{"compound": "cubic spinel Ge3N4", "method": "DFT (PBEsol)", "remark": "doubtful", "energy relative to the P63/m phase [meV per atom]": 58.20}